We ran r²SCAN+D3(BJ)-ATM on palladium at the copper position (Pd_Cu) in YCuOSe in P4/nmm (1 of 8 replaced) and found that its substitutional energy is 0.56 eV.

We ran OFR2 on a neutral Pb-on-Ru antisite in PbRu2O6 in P-31m (27-atom cell) (remark: doubtful: a missing or small moment may come from starting with too little spin, or none) and found that its net spin magnetisation per cell is 0.017 μ_B and its maximum atom-resolved spin moment is 0.006 μ_B.

We ran PBEsol on SrNiAgGe in P4/nmm and found that its unit-cell parameter a is 3.951 Å, its unit cell dimension c is 10.84 Å, its mass per unit volume is 6.416 g/cm³, its mean nearest-neighbour distance is 2.656 Å and its shortest interatomic distance is 2.327 Å.

When the (11-20) surface of Ta4C2SbAs in P-6m2 (8.3 Å thick layer) is calculated with HSE06, the density of states within about 0.2 eV of the Fermi energy is 0.405 states/eV per atom.

When the (010) surface of PuOsB4 in Cmmm (9.4 Å thick layer) is calculated with LDA (remark: not the ground state), the calculated bandgap is 0.00 eV.

We ran HSE06+D3(BJ) on P substituting for Te (site 1 of 2) in Hf2Se3Te in P3m1 (1 in 8) and found that its density of states within about 0.4 eV of the Fermi energy is 0.085 states/eV per atom.

When the (10-10) surface of IrRh2Pt in R-3m (7.8 Å film) is calculated with HSE06, the work function Φ is 5.20 eV.

We ran r2SCAN on LaPd2Au in Pmma and found that its density of states within about 0.2 eV of the Fermi energy is 0.285 states/eV per atom.

We ran PBEsol on the (10-10) surface of BaCa3Pd in P63/mmc (7.0 Å thick layer) (remark: doubtful) and found that its density of states within about 0.2 eV of the Fermi energy is 0.865 states/eV per atom.

When Ba3In4Ge2 in C2/m is calculated with PET-OMat-S (machine-learned potential), the volume per atom is 32.7 A^3/atom.

We ran HSE06 on the (110) surface of NbRhCoGa in F-43m (10.7 Å film) and found that its calculated bandgap is 0.00 eV.

We ran PET-OMat-S+D3(BJ) (machine-learned potential) on HfTiSnS6 in Cm and found that its volume per atom is 20.9 A^3/atom.

When Ta5Sb4 in I4/m is calculated with PBEsol, the density of states within about 0.4 eV of the Fermi energy is 0.388 states/eV per atom.

When HfAgCuIn in F-43m is calculated with LDA (remark: doubtful: it includes the strain energy of another functional's geometry), the formation enthalpy is -0.12 eV per atom.

We ran r2SCAN on Zr5RuFe4 in P4/mmm (remark: doubtful) and found that its incompressibility is 117 GPa.

When the (10-10) surface of Pb3Sn3S2Se4 in P-3m1 (10.9 Å film) is calculated with r²SCAN+rVV10 (remark: doubtful: it includes the strain energy of another functional's geometry), the surface energy σ is 0.49 J/m2.